## Al(CH3)2 adsorbed on Al-terminated RuAl(100) precovered with 13.0 F per nm², 1.07 nm² cell
RPBE//rev-vdW-DF2 results
remark: the same calculation in rev-vdW-DF2 missed its lab check on clean surfaces; the surface itself rearranges; it binds differently on the clean surface
weakening of adsorption relative to the clean surface (positive if weaker): -1.86 eV

## layered hexagonal (held flat) Al0.67Sc0.33N with Ca on 4.17% of the cation sites and Hf on 4.17% of the cation sites, stress-free, one quasi-random Al28Sc16Hf2Ca2N48 cell
r2SCAN+rVV10 results
average Bader charge of Al: 2.51 e
average Bader charge of Sc: 1.88 e
average Bader charge of Hf: 2.35 e
average Bader charge of Ca: 1.39 e
average Bader charge of N: -2.24 e

## the gas-phase insertion SiH2I2 + SiHCl → SiH2ISiHClI
r2SCAN-D4//ωB97X-D3(BJ) results
reaction enthalpy ΔH_r (298 K): -212.7 kJ/mol

## Zn on Al's site near the interface of amorphous Al2O3 on amorphous InGa3Zn2O8, 0.2 Å into the amorphous InGa3Zn2O8 from interface 1, at a site bonded to 5 O
HSE results
remark: one site in one model; this method missed its lab check
isotropic O-17 hyperfine coupling constant of the atom with the largest spin density, charge state 0: -76.7 MHz

## diamond-cubic Ge in Fd-3m, S on Ge's site next to a vacancy of Ge, in its lowest form at each charge
r²SCAN results
remark: the spin is unsure
relaxation volume ΔV_rel of the 0 charge state: -15.3 Å³
dE_f/dε for biaxial strain in the (001) plane, tension positive, q = 0: 89 meV/%
lowest slope of formation energy vs. tensile strain among defect orientations, uniaxial stress along [110], charge 0: 3 meV/%
highest slope of formation energy vs. tensile strain among defect orientations, uniaxial stress along [110], charge 0: 85 meV/%

## h-BN, B antisite on the N site adjacent to a B antisite on the N site, at the measured lattice, charge -1, spin 1/2, about Cs symmetry, nucleus: B with 2 N at 1.47 to 1.51 Å and 1 B at 1.69 Å, 1.69 Å from the atom with the most spin, mean of 2 alike
PBEsol on HSE06 geometries results
a_iso(¹¹B): 24.2 MHz
dipolar hyperfine coupling T of ¹¹B (A∥ = a_iso + 2T): 7.53 MHz
¹¹B quadrupolar coupling constant C_Q: 2.99 MHz
site spin magnetisation (Voronoi-cell integration): 0.117 electrons

## SiO2(101) (α-cristobalite, 4.9 single silanols/nm²), band of the Si-O stretch of OH bonded to Si (mixed with the bend of OH bonded to Si; motion of the slab's own bonds; the lower in wavenumber of 2 such; one mode per cell) at the reacting site before the step O-MoCl4* + SiH4 → O-MoHCl3* + SiH3Cl (earlier: MoCl5 binds at O-H and loses Cl as HCl), computational cell 1.6 nm² in area
GGA-PBEsol results
remark: not checked against measurements
infrared intensity per cell for polarization perpendicular to the surface: 27 km/mol

## Mo(110) surface with a 1/2 ML (2×1) oxygen overlayer in threefold sites, N atom (in C4H10N; bonded to 2 C, and to 2 Mo of the surface) of reacted Hf(NEt2)4 (split into C12H30HfN3 (on O) and C4H10N (on Mo)), surface coverage 0.55 nm⁻²
r2SCAN ΔSCF on r2SCAN+rVV10 geometries results
remark: its lab check passed, but had no case like this; other products may be lower
N 1s binding energy (referenced to the Fermi level, calibrated to one measured line): 398.00 eV

## 2H-WS2 (P63/mmc) with C on 2.08% of the S sites (7.7×10²⁰ cm⁻³), bulk layered crystal, periodic array of neutral dopants, at the undoped r2SCAN+rVV10 lattice, no spin-orbit coupling
r2SCAN on r2SCAN+rVV10 geometries results
remark: not checked against measurements; the valence band edge is ill-defined
shift of the lowest VBM sublevel (doped − undoped): -0.274 eV
lowest-sublevel spectral weight of the split valence band edge E_v: 60 %
change in energy with doping of the next-to-lowest level arising from valence band edge splitting: 0.477 eV
spectral weight (SW) of the second lowest of the levels split from the top of the valence band: 35 %

## Σ3 (55-1)/(117)[1-10] asymmetric tilt grain boundary in fcc Cu, tension normal to the boundary at 0 K, lateral lattice fixed, 53-site bicrystal, minimum width 2.5 Å, boundary spacing 13 Å, 450 eV cutoff
GGA-PBEsol results
remark: not checked against measurements; a rearranged structure's, as its atoms slid first; usually a few % past an instability
ideal strength in tension, taken as the highest normal stress: 16.0 GPa

## pristine (100) face of ZrN, ordered monolayer of the carboxylic acid C9H18O2 (R-COOH → RCOO* + ½ H2, R = octyl), grafting density 4.77 molecules/nm², 1 per simulation cell
BEEF-vdW on rev-vdW-DF2 geometries results
remark: this kind of calculation missed its lab check; such changes were mostly too negative
work function shift ΔΦ on coating: 0.26 eV

## o-HfO2 in Pca2_1, no. 29, W-for-Hf substitution, charge 0, spin 1, about C1 symmetry, nucleus: Hf with 7 O at 2.03 to 2.25 Å, 3.48 Å from the atom with the most spin
r2SCAN on HSE06 geometries results
remark: the electron may be partly the host's own
site spin magnetisation (Voronoi-cell integration): 0.004 electrons